According to r2SCAN+rVV10 shifted to the HSE06 gap, La3MnGaSe7 (P63) has a long-wavelength refractive index of 2.69, a high-frequency dielectric constant ε$_{∞}$ of 7.22, an index of refraction at 589 nm of 2.90, a long-wavelength Δn of 0.001, a Δn(589 nm) of 0.014 and an Abbe number (ν$_{d}$) of 9.0.
According to r2SCAN shifted to the HSE06 gap, Ca$_{2}$Pd$_{3}$O$_{8}$ (R-3m) has a long-wavelength refractive index of 2.39, a high-frequency dielectric constant ε$_{∞}$ of 5.71, an index of refraction at 589 nm of 2.53, a long-wavelength Δn of 0.229, a Δn(589 nm) of 0.256 and an Abbe number (ν$_{d}$) of 12.
At the r2SCAN+rVV10 shifted to the HSE06 gap level, C$_{3}$H$_{4}$KN$_{9}$O$_{3}$ (P-1) shows a long-wavelength refractive index of 1.70, a high-frequency dielectric constant ε$_{∞}$ of 2.90, an index of refraction at 589 nm of 1.74, a long-wavelength Δn of 0.185, a Δn(589 nm) of 0.197 and an Abbe number (ν$_{d}$) of 28.
According to r2SCAN shifted to the HSE06 gap, BiMoO$_{4}$F (P2$_{1}$/c) has a long-wavelength refractive index of 2.13, a high-frequency dielectric constant ε$_{∞}$ of 4.53, an index of refraction at 589 nm of 2.20, a long-wavelength Δn of 0.074, a Δn(589 nm) of 0.084 and an Abbe number (ν$_{d}$) of 21.